KBe4As3 [P4/mmm] | HSE06 | calculated bandgap energy 1.0 eV
tetragonal Ba₂AuTlO₄ [P4/mmm], constrained to the Ba₂AuInO₄ lattice | HSE06 (remark: doubtful) | calculated bandgap energy 0.4 eV
Mg3Zn2S5 [I-4m2] | M05-2X | calculated bandgap energy 6.0 eV
Ga2Al2As3Sb [C2], -1% biaxial strain in the (001) plane | HISS | calculated bandgap energy 1.9 eV
orthorhombic Ag₄InSn [Amm2] | PBEsol | calculated bandgap energy 0.0 eV
tetragonal Ga₃BAs₄ [P4̄m2] | EV93 | calculated bandgap energy 0.8 eV
orthorhombic CuAg [Pmmn] | HSE06 | calculated bandgap energy 0.0 eV
hexagonal ZrRu₆Si₄ [P6̄m2] | PBEsol | calculated bandgap energy 0.0 eV